DFT results

AgNaZn₃O₄ [Cm, no. 8] by MACE-MPA-0 (machine-learned potential) → wavenumber of the lowest-lying optical phonon at the Brillouin zone centre (negative if imaginary) 46.13 cm-1
TiCuB [P-3m1] by MACE-MPA-0 (machine-learned potential) → wavenumber of the lowest-lying optical phonon at the Brillouin zone centre (negative if imaginary) 83.17 cm-1
Bi₂GeN [P6₃/mmc, no. 194] by DFT (r2SCAN) → density 9.776 g/cm^3, nearest-neighbor distance averaged over all atoms 2.712 Å, lattice parameter a 3.507 Å, length of lattice vector c 16.09 Å, average of the 3 shortest interatomic distances from the Bi site 2.552 Å
Pd₃Ni₃Ag₂AuSn₆ [R3, no. 146], +2% biaxial strain in the (10-10) plane by DFT-PBEsol → V/N 18.1 Å³ per atom
Ag₆Cu₂Zn [Fmmm, no. 69] by hybrid DFT (HSE06) → V/N 16.1 Å³ per atom
Sb2Se2Te [R-3m], +1% uniaxial strain along [11-20] by MACE-MPA-0+D3(BJ) (machine-learned potential) → energy relative to the unstrained structure 0.328 meV per atom, uniaxial stress σ (positive in tension) 0.377 GPa
MgAu₂GeSe₄ [I4̄2m, no. 121] by PET-MAD-S 1.6 (machine-learned potential) → heat of formation -0.38 eV atom⁻¹
Sn₂ZrSe₅Te [P3m1, no. 156] by r²SCAN+rVV10 → heat of formation -0.75 eV atom⁻¹
NaAc₂FeSe₆ [Fm3̄m, no. 225] by DFT (r2SCAN) → density 6.654 g/cm^3, nearest-neighbor distance averaged over all atoms 2.645 Å, lattice parameter a 10.02 Å, average distance from the Se site to the atoms in its nearest-neighbour shell 2.393 Å
CoCu3 [I4/mmm] by DFT-PBEsol (remark: without LO-TO splitting) → highest Γ-point phonon frequency 276 cm-1
Mn₃NP [Cmcm, no. 63] by DFT-PBEsol (remark: without LO-TO splitting) → highest Γ-point phonon frequency 713 cm-1
Ca₄Zr₃O₁₀ [I4/mmm, no. 139], at 4 GPa by DFT (r2SCAN) → CBM effective mass 0.54 m0
Al5As3Se3 [Pmm2], at 2 GPa by SCAN+rVV10 → orientationally averaged effective hole mass (harmonic average) 0.910 m0
TiNbCu₈ [P4/m, no. 83] by hybrid DFT (HSE06) → calculated band gap 0.00 eV
TaNbRu₂Cu₄ [Pmm2, no. 25] by r²SCAN-L → electronic density of states near the Fermi level (within about 0.2 eV) 0.681 states/eV per atom
Cd₈SeTe₇ [R3m, no. 160] by DFT (r2SCAN) → lattice parameter a 4.602 Å, length of lattice vector c 90.12 Å, density 5.642 g/cm^3, nearest-neighbor distance averaged over all atoms 2.803 Å
C2As2F12N2Te4 [P21/c] by rVV10 → V/N 18.5 Å³ per atom
Hf₅RhCo₄ [P4/mmm, no. 123] by MACE-MPA-0 (machine-learned potential) → G_VRH 46.69 GPa, Hill-averaged Young's modulus 126.7 GPa, elastic stiffness constant C11 203.6 GPa, elastic stiffness constant C12 117.1 GPa, elastic stiffness constant C13 122.9 GPa, elastic stiffness constant C33 198.6 GPa
TiZrPtS6 [P3m1], at 2 GPa by DFT (LDA) → electronic density of states near the Fermi level (within about 0.2 eV) 0.157 states/eV per atom
zinc-blende CdS [F-43m], +3% uniaxial strain along [110] by mBJ → CBM effective mass 0.25 m0 [measured: unstrained CdS (phase not stated): electron mass = 0.21 m_e (averaged effective mass)]
C14H10N4S4 [C2/m] by DFT (LDA) → electronic density of states near the Fermi level (within about 0.4 eV) 0.174 states/eV per atom
Co₂WSi₃ [P4̄m2, no. 115], +1.6% biaxial strain in the (001) plane by DFT (LDA) → calculated E_g (direct) 0.361 eV
ScPt2Co [P4/mmm] by vdW-DF2 → electronic density of states near the Fermi level (within about 0.2 eV) 0.905 states/eV per atom, average Fermi velocity 2.645 10⁵ m/s, degree of spin polarisation around E_F -70.83 %, max. atomic spin moment m_s 1.532 Bohr magnetons
InB3N4 [Amm2] by B1WC → calculated E_g (direct) 2.039 eV